{"formula": "MoPt4Ni3", "sg": "I4/mmm", "xc": "BLYP", "remark": "doubtful: it includes the strain energy of another functional's geometry", "formation energy [eV per atom]": -0.1}
{"formula": "TaRu₇", "sg": "Fm-3m, #225", "xc": "MS-B86bl", "formation energy [eV per atom]": 0.0}
{"formula": "CaIrGaSn", "sg": "Cmc2₁, #36", "xc": "DFT-r2SCAN", "formation energy [eV per atom]": -0.6}
{"formula": "Hg₂CdTe₃", "sg": "I4/mmm, #139", "xc": "OFR2", "remark": "doubtful: it includes the strain energy of another functional's geometry", "formation energy [eV per atom]": -0.2}
{"formula": "Ag6Pd2Sn3Sb", "sg": "Pmm2", "xc": "DFT (LDA)", "remark": "doubtful: it includes the strain energy of another functional's geometry", "formation energy [eV per atom]": 0.1}
{"formula": "Hg₂ZnTe₃", "sg": "P-3m1, #164", "xc": "DFT-r2SCAN", "formation energy [eV per atom]": -0.1}
{"formula": "GeS (germanium monosulfide)", "sg": "P2₁/m, #11", "xc": "TM", "remark": "doubtful: it includes the strain energy of another functional's geometry", "formation energy [eV per atom]": -0.3, "expt.": "GeS (Pnma): formation enthalpy -69 kJ/mol (298 K)"}
{"formula": "Mg₄CdHgTe₆", "sg": "P1, #1", "xc": "DFT-PBEsol", "formation energy [eV per atom]": -0.6}
{"formula": "HfZrNbN2", "sg": "R3m", "xc": "PET-OMat-S (machine-learned potential)", "formation energy [eV per atom]": -1.4}
{"formula": "Li3AgLu4Te8", "sg": "P-3m1", "xc": "DFT-PBEsol", "formation energy [eV per atom]": -1.1}
{"formula": "V₃Mo₂Cr₄", "sg": "P-3m1, #164", "xc": "vdW-DF2", "remark": "doubtful: it includes the strain energy of another functional's geometry", "formation energy [eV per atom]": 0.0}
{"formula": "Ti₄NbN₅", "sg": "I4/mmm, #139", "xc": "DFT-r2SCAN", "formation energy [eV per atom]": -1.8}
{"formula": "BaLaAlO₄", "sg": "I4mm, #107", "xc": "DFT-PBEsol", "formation energy [eV per atom]": -3.2}
{"formula": "AuIn₃Sb₂Te₂", "sg": "P-4m2, #115", "xc": "DFT-r2SCAN", "formation energy [eV per atom]": -0.3}
{"formula": "In₃Al₃P₂Sb₃As", "sg": "P1, #1", "xc": "DFT-PBEsol", "formation energy [eV per atom]": -0.2}
{"formula": "C₈H₆Br₂N₂", "sg": "Pca2₁, #29", "xc": "PET-MAD-S 1.6+D3(BJ) (machine-learned potential)", "formation energy [eV per atom]": -0.1}